Computed values

We ran r2SCAN meta-GGA on monoclinic Ca3Cu2Zn4 (C2/m, No. 12) and found that its Cu 3d orbital occupancy per atom is 9.9, its band center ε_3d − E_F of occupied Cu states is -3.00 eV, its Zn 3d orbital occupancy per atom is 10 and its band center ε_3d − E_F of occupied Zn states is -7.38 eV.
When tetragonal CsHF (I4/mmm, No. 139) is calculated with r2SCAN+rVV10 shifted to the HSE06 gap, the energy at which direct absorption first reaches 1 per micrometre is 7.81 eV, the computed excess of the optical onset over the energy gap is 0.45 eV, the energy at which direct absorption first reaches 10 per micrometre is 7.97 eV, the direct optical absorption coefficient α at λ = 589 nm is 0.00 per μm and the maximum theoretical PV efficiency for a 0.5-micrometer-thick absorber (direct absorption only) is 0.0 %.
When tetragonal Ti2Ni9Cu (P4/mmm, No. 123) is calculated with r2SCAN meta-GGA, the principal EFG component V_zz at the Ti site is 0.03 ×10²¹ V/m², the principal EFG component V_zz at the Cu site is 0.19 ×10²¹ V/m², the η of the EFG at Cu is 0.00, the magnitude of e²qQ/h at the Cu site is 1.03 MHz and the position of the highest-frequency peak in the copper NQR spectrum is 0.517 MHz.
When tetragonal La2CoCuN (P4/mmm, No. 123) is calculated with r2SCAN meta-GGA, the principal EFG component V_zz at the N site is 0.20 ×10²¹ V/m², the η of the EFG at N is 0.09, the magnitude of e²qQ/h at the N site is 0.096 MHz and the position of the highest-frequency peak in the nitrogen NQR spectrum is 0.075 MHz.
We ran r2SCAN+rVV10 on monoclinic RbCoNpS3 (P21/m, No. 11) and found that its ΔE to next VB (same spin) is 0.15 eV.
When rhombohedral Nb2VMo2 (R-3m, No. 166) is calculated with r2SCAN meta-GGA, the C_abs/V of a small sphere in water (400–700 nm) is 11 μm²/μm³ and the C_abs/V of a small sphere in water (700–1350 nm) is 3.5 μm²/μm³.
When Zn2Mn(PO4)2 (P-1) is calculated with r2SCAN+U, the closest P–O contact distance is 1.53 Å, the closest Zn–O contact distance is 1.99 Å and the closest Mn–O contact distance is 2.06 Å.
When Ag2MnCl4 (I-42m) is calculated with HSE06 hybrid DFT, the magnitude of the largest Mn magnetic moment within atomic spheres is 4.36 μB.
When rhombohedral Cs3K2AgSb2 (R-3m, No. 166) is calculated with r2SCAN+rVV10, the electron band mass is 0.23 m_0.
We ran r2SCAN meta-GGA on tetragonal Ti2FeCo (P4/mmm, No. 123) and found that its reflectance at 450 nm is 52 %, its reflectance at 550 nm is 52 %, its reflectance at 633 nm is 54 % and its reflectance at 650 nm is 54 %.
We ran r2SCAN+rVV10 on tetragonal Ba2GeBi5 (I4mm, No. 107) and found that its ρλ along the worst axis is 70.8 ×10⁻¹⁶ Ω m².
When monoclinic Na3Sr2RuO6 (C2/m, No. 12) is calculated with r2SCAN meta-GGA, the convex hull distance ΔE_hull is 37 meV per atom, the cohesion energy is 4.54 eV per atom and the theoretical density is 4.36 g/cc.
When monoclinic K2CaNpSe4 (P2/m, No. 10) is calculated with r2SCAN+rVV10, the local magnetic moment on Np is 3.06 μB.
We ran r2SCAN meta-GGA on tetragonal Pd9PtAu2 (P4/mmm, No. 123) and found that its ρλ along the worst axis is 9.05 ×10⁻¹⁶ Ω m² and its current spin polarisation P is 18 %.
When monoclinic NaInI4 (sodium tetraiodoindate) (P21/c, No. 14) is calculated with r2SCAN+rVV10, the Pugh ratio (K/G) is 1.82, the longitudinal wave speed c_L is 1.99 km s⁻¹, the transverse sound velocity is 1.12 km s⁻¹, the mean sound speed is 1.25 km s⁻¹, the Debye characteristic temperature is 108 K and the theoretical minimum κ_L is 0.20 W/mK.
We ran r2SCAN meta-GGA on Ti2VNi9 (P4/mmm) and found that its computed energy gap is 0.00 eV.
We ran r2SCAN meta-GGA on orthorhombic La2PN4 (Pnma, No. 62) and found that its formation energy is -1.30 eV per atom.
We ran r2SCAN+U on orthorhombic Mg2FeO4 (Cmmm, No. 65) and found that its magnetic moment is 0.00 Bohr magnetons per atom.
When tetragonal NdCu4Al8 (I4/mmm, No. 139) is calculated with r2SCAN meta-GGA, the ε′(633 nm) is -2.8 and the ε_2 at 633 nm is 32.
When NiCo5Te8 (F-43m) is calculated with r2SCAN meta-GGA, the formation energy is -0.13 eV per atom.
When Ca3Ir(CN)3 (P63/m) is calculated with r2SCAN shifted to the HSE06 gap, the real part of the refractive index at 589 nm with the electric field perpendicular to c is 3.22 and the n (E ∥ c, λ = 589 nm) is 2.25.
We ran r2SCAN+U on orthorhombic AgMnO2 (Cmcm, No. 63) and found that its ΔE to next VB (same spin) is 0.00 eV.
We ran HSE06 hybrid DFT on rhombohedral Ca3In2(SeO3)6 (R-3c, No. 167) and found that its computed minimum direct band gap is 5.32 eV and its computed band gap with SOC is 5.27 eV.
We ran r2SCAN+U+rVV10 on Cu2MnBr6 (C2/c) and found that its average volume per atom is 25.2 Å³/atom.
We ran r2SCAN+U on rhombohedral Ta3W(PO4)6 (R3, No. 146) and found that its average volume per atom is 14.3 Å³/atom.
When rhombohedral Ta4C2N (R-3m, No. 166) is calculated with r2SCAN meta-GGA, the reflectance at 450 nm is 50 %, the reflectance at 550 nm is 54 %, the reflectance at 633 nm is 52 % and the reflectance at 650 nm is 52 %.
When monoclinic TlPb2PuCl8 (P2/m, No. 10) is calculated with r2SCAN+U, the spontaneous magnetization is 0.15 T.
We ran r2SCAN meta-GGA on monoclinic Ag2Au (Cm, No. 8) and found that its second-order elastic constant C46 is -0.1 GPa.
We ran r2SCAN meta-GGA on tetragonal HfTi2PtN (P4/mmm, No. 123) and found that its Drude plasma frequency is 3.41 eV, its Fermi velocity v_F (rms) is 3.67 ×10⁵ m/s, its product of resistivity and mean free path is 17.8 ×10⁻¹⁶ Ω m², its plasma frequency along the direction where it is lowest is 3.27 eV, its max. plasma freq. is 3.48 eV and its product of resistivity and electron mean free path along the most favourable axis is 16.8 ×10⁻¹⁶ Ω m².
When monoclinic AgPtO2 (P2/m, No. 10) is calculated with r2SCAN meta-GGA, the average volume per atom is 13.6 Å³/atom.
We ran r2SCAN+rVV10 on rhombohedral CaThP2 (R-3m, No. 166) and found that its m*_DOS (electrons) is 0.82 m_0, its N_c at 300 K is 1.9e+19 per cm³, its energy offset of the second conduction band from the first is 1.97 eV, its hole mass is 0.69 m_0, its m_h* (DOS) is 1.0 m_0 and its N_V (300 K) is 2.7e+19 per cm³.
We ran r2SCAN meta-GGA on orthorhombic SrIr2In3 (Cmcm, No. 63) and found that its average volume per atom is 22.2 Å³/atom.